With r2SCAN, we obtain for an AgCr2F7(101) slab [Imma, #74] an adsorption energy of CO calculated with this run's functional of -1.22 eV and a CO bond distance in the adsorbed state of 1.134 Å.